r2SCAN+rVV10 gives the band of the symmetric Ru-C stretch of CH3 bonded to three Ru (2 modes per cell) at the reacting site before the step AlMe2* → AlMe* + Me* (earlier: AlMe3 monomer dissociates at its bond to Me) on bare Ru(0001) (1.0 nm² cell) (remark: such values missed their lab check in r2SCAN+rVV10; one Me had left the Al atom beforehand, which the equation doesn't show; other bonds also changed, which the equation doesn't show) a minimum harmonic wavenumber among the band's modes of 378 cm⁻¹ and a harmonic wave number of the uppermost mode in the band of 390 cm⁻¹.
r2SCAN+rVV10 gives the band of the bend of CH bonded to two C and Hf (the 6th highest in wavenumber of 6 such; 6 modes per cell) at the reacting site after the step O-H* + HfCp2Cl2 → O-Hf(C5H5)2Cl* + HCl on α-cristobalite SiO₂(101) slab bearing 4.9 single silanols (≡Si-OH) per square nanometer of surface (1.6 nm² cell) (remark: such values missed their lab check in r2SCAN+rVV10; the product may have lower forms) a minimum harmonic wavenumber among the band's modes of 815 cm⁻¹ and a harmonic wave number of the uppermost mode in the band of 865 cm⁻¹.
r2SCAN+rVV10 predicts that the band of the rock of CH3 bonded to Si (the highest in wavenumber of 3 such; 3 modes per cell) at the reacting site after the step SiMe3(NMe2) → SiMe3* + NMe2* on bare Au(111) surface (1.2 nm² cell) (remark: such values missed their lab check in r2SCAN+rVV10; the real surface's full reconstruction is left out; the product may have lower forms) has a minimum harmonic wavenumber among the band's modes of 823 cm⁻¹ and a harmonic wave number of the uppermost mode in the band of 849 cm⁻¹.
r2SCAN+rVV10 predicts that the band of the bend of OH bonded to Si (mixed with the Si-O stretch of OH bonded to Si; motion of the slab's own bonds; 2 modes per cell) at the reacting site after the step O-H* + SiMe3(NMe2) → O-SiMe3* + HNMe2 on Si₀.₅Ge₀.₅(100) with each dimer bearing OH at its Si end and H at its Ge end, on alternating sides from dimer to dimer along the row (1.2 nm² cell) (remark: one random arrangement of the alloy; the product may have lower forms) has a minimum harmonic wavenumber among the band's modes of 901 cm⁻¹ and a harmonic wave number of the uppermost mode in the band of 905 cm⁻¹.
r2SCAN+rVV10 gives the band of the bend of SiH bonded to Ge and two Si (4 modes per cell) at the reacting site after the step Si2H6(g) → Si2H5* + H* (at two bonded surface atoms (bare Si and bare Ge)) on H-terminated Si(110) (apart from the reaction site) (1.3 nm² cell) (remark: the product may have lower forms) a minimum harmonic wavenumber among the band's modes of 625 cm⁻¹ and a harmonic wave number of the uppermost mode in the band of 636 cm⁻¹.
r2SCAN+rVV10 predicts that the band of the antisymmetric Hf-O stretch of OH bonded to two Hf (mixed with the antisymmetric Hf-O stretch of O bonded to two Hf and Mo; 2 modes per cell) at the reacting site before the step O-H* + O-MoO2Cl* → (O)2MoO2* + HCl (earlier: MoO2Cl2 binds at O-H and loses Cl as HCl) on hydroxylated monoclinic HfO₂(001) slab carrying 7.6 bridging OH groups per square nanometer (1.1 nm² cell) (remark: such values missed their lab check in r2SCAN+rVV10; less sure, as it couples to atoms that were held) has a minimum harmonic wavenumber among the band's modes of 534 cm⁻¹ and a harmonic wave number of the uppermost mode in the band of 569 cm⁻¹.
r2SCAN+rVV10 gives the band of the umbrella of CH3 bonded to N (mixed with the antisymmetric deformation of CH3 bonded to N; 7 modes per cell) at the reacting site after the step Ti(NMe2)4 → Ti(NMe2)3* + NMe2* on bare Ir(111) surface (1.0 nm² cell) (remark: such values missed their lab check in r2SCAN+rVV10; the product may have lower forms) a minimum harmonic wavenumber among the band's modes of 1398 cm⁻¹ and a harmonic wave number of the uppermost mode in the band of 1441 cm⁻¹.
r2SCAN+rVV10 gives the band of the C-H stretch of CH bonded to two C and Rh (the higher in wavenumber of 2 such; 4 modes per cell) at the reacting site after the step RuCp2 → Ru(C5H5)* + C5H5* on bare Rh(111) surface (1.0 nm² cell) (remark: such values missed their lab check in r2SCAN+rVV10; the product may have lower forms) a minimum harmonic wavenumber among the band's modes of 3144 cm⁻¹ and a harmonic wave number of the uppermost mode in the band of 3169 cm⁻¹.
r2SCAN+rVV10 predicts that the band of the symmetric N-C stretch of CH3 bonded to N (3 modes per cell) at the reacting site after the step Ge-H* + Hf(NMe2)4 → Ge-Hf(NMe2)3* + HNMe2 on H/Ge(111) at 1 ML coverage (one H atop each surface Ge) (1.2 nm² cell) (remark: the product may have lower forms) has a minimum harmonic wavenumber among the band's modes of 956 cm⁻¹ and a harmonic wave number of the uppermost mode in the band of 968 cm⁻¹.
r2SCAN+rVV10 predicts that the band of the antisymmetric C-H stretch of CH3 bonded to N (3 modes per cell) at the reacting site after the step SiMe3(NMe2) → SiMe3* + NMe2* on W(110) covered by half a monolayer of O in 3-fold hollow sites with (2×1) periodicity (1.1 nm² cell) (remark: such values missed their lab check in r2SCAN+rVV10; the product may have lower forms) has a minimum harmonic wavenumber among the band's modes of 3058 cm⁻¹ and a harmonic wave number of the uppermost mode in the band of 3077 cm⁻¹.
r2SCAN+rVV10 gives the band of the Si-N stretch of NH2 bonded to Hf and Si (mixed with the motion of the slab's own bonds; 5 modes per cell) at the reacting site before the step N-HfCl3* + NH3 → N-HfCl2(NH2)* + HCl (earlier: HfCl4 binds at N-H and loses Cl as HCl) on β-phase Si₃N₄ (0001) surface with areal densities of 6.0 NH₂/nm² and 6.0 NH/nm² (1.5 nm² cell) (remark: such values missed their lab check in r2SCAN+rVV10) a minimum harmonic wavenumber among the band's modes of 770 cm⁻¹, a harmonic wave number of the uppermost mode in the band of 841 cm⁻¹, a harmonic infrared absorption frequency for surface-normal polarisation of 830 cm⁻¹ and a harmonic frequency ω as probed by a surface-parallel IR field of 784 cm⁻¹.
r2SCAN+rVV10 predicts that the band of the antisymmetric deformation of CH3 bonded to C (8 modes per cell) at the reacting site after the step SiH3(NiPr2) → SiH3* + NiPr2* on bare Mo(110) surface (1.1 nm² cell) (remark: such values missed their lab check in r2SCAN+rVV10; the product may have lower forms) has a minimum harmonic wavenumber among the band's modes of 1438 cm⁻¹ and a harmonic wave number of the uppermost mode in the band of 1493 cm⁻¹.
r2SCAN+rVV10 gives the band of the symmetric Sn-F stretch of F bonded to two Sn (6 modes per cell) on fluorinated rutile SnO2(110), with 4.7 terminal F and 4.7 bridging F per nm² (1.3 nm² cell) (remark: such values missed their lab check in r2SCAN+rVV10) a minimum harmonic wavenumber among the band's modes of 438 cm⁻¹ and a harmonic wave number of the uppermost mode in the band of 458 cm⁻¹.
r2SCAN+rVV10 predicts that the band of the antisymmetric C-H stretch of CH3 bonded to Si (6 modes per cell) at the reacting site after the step O-H* + SiMe3(NMe2) → O-SiMe3* + HNMe2 on GaAs(110), with one OH on each top Ga and one H on each top As (1.4 nm² cell) (remark: the product may have lower forms) has a minimum harmonic wavenumber among the band's modes of 3069 cm⁻¹, a harmonic wave number of the uppermost mode in the band of 3093 cm⁻¹, a harmonic infrared absorption frequency for surface-normal polarisation of 3089 cm⁻¹ and a harmonic frequency ω as probed by a surface-parallel IR field of 3078 cm⁻¹.